Simulation summary

| Compound | Space group | System | Theory | Remark | Maximum zone-center phonon frequency (no LO-TO splitting) [1/cm] |
|---|---|---|---|---|---|
| Cs₂Mg₂PSb | P4mm, no. 99 | - | PBEsol | without LO-TO splitting | 289 |
| Cu₂CdSiS₂Te₂ | C2, no. 5 | uniaxial ε_[001] = +2%, ε⊥ = 0 | PBEsol | without LO-TO splitting | 446 |
| Pt₅CdP | P4/mmm, no. 123 | - | r2SCAN | without LO-TO splitting | 324 |
| Mg2V3O8 | P63mc | on the lattice of Mg2Mo3O8 | PBEsol | doubtful: the cells may differ in a second way, such as a distortion that only some of them made, so their differences needn't come from the stated change; without LO-TO splitting | 708 |